Vanadium at the gallium position in 3C-GaP was studied in DD-RSH-CAM, where its closest vanadium–phosphorus distance, charge state 0 equals 2.37 Å, its off-centre displacement of the V atom at charge 0 equals 0.07 Å, its closest vanadium–phosphorus distance, charge state -1 equals 2.41 Å and its off-centre displacement of the V atom at charge -1 equals 0.11 Å.